{"formula": "the gas-phase dissociation In(hmds)⁻ → In⁻ + hmds", "case": "hmds: bis(trimethylsilyl)amido", "xc": "ωB97M-V//ωB97X-D3(BJ)", "remark": "not checked against measurements; an atom's spin-orbit lowering may be too small", "fragmentation energy at 0 K [eV]": 3.58}
{"formula": "defective TiO2 (structure type α-PbO2) with 1 O missing and 1 Ti substituted by Be in 16 f.u.", "case": "lowest-energy configuration found, zero stress, space group P1", "xc": "HSE06 on r2SCAN+rVV10 geometries", "remark": "not checked against measurements; the α-PbO2-type cell is partly reconstructed; the α-PbO2-type cell's phonons weren't tested", "theoretical band-gap energy [eV]": 4.23}